{"compound": "an adlayer of Al(CH3) on Rh(111)", "system": "1.01 nm² cell", "method": "rev-vdW-DF2", "Φ at 7.0 adsorbates per nm² [eV]": 4.54, "mean Bader charge per adsorbate at 7.0 per nm² [e]": 1.24, "Φ at 7.9 adsorbates per nm² [eV]": 4.52, "mean Bader charge per adsorbate at 7.9 per nm² [e]": 1.24, "Φ at 8.9 adsorbates per nm² [eV]": 4.54, "mean Bader charge per adsorbate at 8.9 per nm² [e]": 1.22}
{"compound": "clean Cu(100) surface after uptake of 1.0 I atoms/nm²", "system": "1.01 nm² cell", "method": "r²SCAN+rVV10", "remark": "this method missed its lab check on level shifts", "work function (WF) [eV]": 4.54, "ΔΦ relative to the unmodified surface [eV]": -0.06}
{"compound": "an adlayer of C2H5 on Al/Co-terminated CoAl(110)", "system": "0.91 nm² cell", "method": "rev-vdW-DF2", "Φ at 1.1 adsorbates per nm² [eV]": 4.50, "mean Bader charge per adsorbate at 1.1 per nm² [e]": -0.59, "Φ at 2.2 adsorbates per nm² [eV]": 4.11, "mean Bader charge per adsorbate at 2.2 per nm² [e]": -0.61, "Φ at 3.3 adsorbates per nm² [eV]": 3.85, "mean Bader charge per adsorbate at 3.3 per nm² [e]": -0.58}
{"compound": "pseudomorphic Au on monolayer WS2", "system": "1 monolayer", "method": "r²SCAN+rVV10", "work function (WF) [eV]": 6.10, "d_min(first layer–S_sub) [angstrom]": 2.78, "atoms-in-molecules (AIM) charge per atom of the first layer [e]": 0.00, "absolute value of the Hirshfeld-projected spin moment per atom, top layer [Bohr magnetons]": 0.00, "d-band centre of the outermost atomic layer, referenced to the Fermi energy [eV]": -2.47}
{"compound": "NbSi2", "space_group": "P6222", "system": "free-standing 0.66 nm thick (0001) film, 3 atomic layers", "method": "PBEsol on rescaled r²SCAN geometries", "remark": "this method missed its lab check on elements' work functions", "WF [eV]": 4.07}
{"compound": "an adlayer of atomic F on Al/Ir-terminated IrAl(110)", "system": "1.02 nm² cell", "method": "rev-vdW-DF2", "remark": "the surface itself rearranges; may be far too high, as forms that rebuild the surface were set aside", "Φ at 11.7 adsorbates per nm² [eV]": 7.13, "mean Bader charge per adsorbate at 11.7 per nm² [e]": -0.85, "Φ at 13.7 adsorbates per nm² [eV]": 7.38, "mean Bader charge per adsorbate at 13.7 per nm² [e]": -0.85}
{"compound": "single Cr atom on freestanding 1T-TiS2 monolayer with one S vacancy in the top S layer", "system": "where it lands from above, in a periodic sheet of 47 atoms", "method": "r²SCAN+rVV10", "work function Φ from the vacuum level on the atom's side [eV]": 5.26}
{"compound": "N adlayer on the Co(0001) surface", "system": "0.85 nm² cell", "method": "rev-vdW-DF2", "Φ at 9.4 adsorbates per nm² [eV]": 6.26, "mean Bader charge per adsorbate at 9.4 per nm² [e]": -0.77, "Φ at 10.6 adsorbates per nm² [eV]": 6.35, "mean Bader charge per adsorbate at 10.6 per nm² [e]": -0.74, "Φ at 11.8 adsorbates per nm² [eV]": 6.43, "mean Bader charge per adsorbate at 11.8 per nm² [e]": -0.72}